{"formula": "MgPrGe", "sg": "#129", "xc": "r2SCAN meta-GGA", "remark": "4f moments left out", "net magnetization [μB/atom]": 0.27}
{"formula": "SnHgTl2S4", "sg": "#121", "xc": "r2SCAN+rVV10", "net magnetization [μB/atom]": 0.00}
{"formula": "PbAl2S4", "sg": "Cccm", "xc": "r2SCAN meta-GGA", "net magnetization [μB/atom]": 0.00}
{"formula": "Co2PtCu", "sg": "R-3m", "xc": "r2SCAN meta-GGA", "remark": "the magnetic order is undecided", "net magnetization [μB/atom]": 1.02}
{"formula": "In3Rh2Ti3", "sg": "#189", "xc": "r2SCAN+rVV10", "net magnetization [μB/atom]": 0.00}
{"formula": "PaAu3Mg2O6", "sg": "#193", "xc": "r2SCAN meta-GGA", "net magnetization [μB/atom]": 0.00}
{"formula": "CaBa2F6", "sg": "#14", "xc": "r2SCAN+rVV10", "net magnetization [μB/atom]": 0.00}
{"formula": "Ni26Co5Si12", "sg": "#150", "xc": "r2SCAN meta-GGA", "remark": "the magnetic order is undecided", "net magnetization [μB/atom]": 0.18}
{"formula": "Al2Mg3O6", "sg": "#12", "xc": "r2SCAN meta-GGA", "net magnetization [μB/atom]": 0.00}
{"formula": "Ba2Na10O7", "sg": "#164", "xc": "r2SCAN meta-GGA", "net magnetization [μB/atom]": 0.00}
{"formula": "TlHf2", "sg": "#129", "xc": "r2SCAN+rVV10", "net magnetization [μB/atom]": 0.00}
{"formula": "ScLiCs2Cl6", "sg": "#166", "xc": "r2SCAN+rVV10", "net magnetization [μB/atom]": 0.00}
{"formula": "CuTmS2", "sg": "#156", "xc": "r2SCAN meta-GGA", "remark": "4f moments left out", "net magnetization [μB/atom]": 0.00}
{"formula": "magnesium metasilicate perovskite", "xc": "r2SCAN meta-GGA", "net magnetization [μB/atom]": 0.00}
{"formula": "Pt3Sr2Ba6P3", "sg": "#146", "xc": "r2SCAN meta-GGA", "net magnetization [μB/atom]": 0.00}
{"formula": "Hf12Ti9Mo4Sn15", "sg": "P-31m", "xc": "DFT-LDA", "net magnetization [μB/atom]": 0.00}
{"formula": "KBiTe2", "sg": "R-3m", "xc": "r2SCAN meta-GGA", "net magnetization [μB/atom]": 0.00}
{"formula": "TiFeSr2O6", "sg": "#225", "xc": "r2SCAN+U", "net magnetization [μB/atom]": 0.00}
{"formula": "Nb4Ni7Al4", "sg": "P-43m", "xc": "r2SCAN meta-GGA", "net magnetization [μB/atom]": 0.00}
{"formula": "Be9Te6Se2Br2", "sg": "#35", "xc": "r2SCAN+rVV10", "net magnetization [μB/atom]": 0.00}
{"formula": "CdPb2F6", "sg": "#164", "xc": "r2SCAN meta-GGA", "net magnetization [μB/atom]": 0.00}
{"formula": "GaInO2Cl2", "sg": "#13", "xc": "r2SCAN+rVV10", "net magnetization [μB/atom]": 0.00}
{"formula": "Ba2CeO4", "sg": "Pbam", "xc": "r2SCAN meta-GGA", "net magnetization [μB/atom]": 0.00}
{"formula": "CuCa2KCl6", "sg": "#146", "xc": "rev-vdW-DF2", "net magnetization [μB/atom]": 0.00}
{"formula": "Cu2Zn2S3", "sg": "P-6m2", "xc": "r2SCAN meta-GGA", "net magnetization [μB/atom]": 0.00}
{"formula": "BaLi2O2", "sg": "#12", "xc": "r2SCAN meta-GGA", "net magnetization [μB/atom]": 0.00}
{"formula": "Be4CaSrAs4", "sg": "#164", "xc": "r2SCAN+rVV10", "net magnetization [μB/atom]": 0.00}
{"formula": "Al3ScO6", "sg": "#146", "xc": "r2SCAN meta-GGA", "net magnetization [μB/atom]": 0.00}
{"formula": "Rh2ThGe2", "sg": "#139", "xc": "r2SCAN meta-GGA", "net magnetization [μB/atom]": 0.00}
{"formula": "BaRb3H5", "sg": "#164", "xc": "r2SCAN meta-GGA", "net magnetization [μB/atom]": 0.00}
{"formula": "PbTl2Se2", "sg": "#164", "xc": "HSE06+D3", "net magnetization [μB/atom]": 0.00}
{"formula": "NaHf4P5", "sg": "C2/m", "xc": "r2SCAN meta-GGA", "net magnetization [μB/atom]": 0.00}